DFT results

According to HISS, a Ga dangling bond (backed by two As and one O) with added F near the interface of Al2O3 on Ga-terminated GaAs(001) (0.5 Å into the GaAs from interface 2, the lower cation-terminated (001) face of GaAs against Al2O3) (remark: one site in one model; shallow levels aren't counted; a lower structure may be missing) has a stable charge state for E$_{F}$ from E$_{V}$ to E$_{C}$ in GaAs of 0.00 e.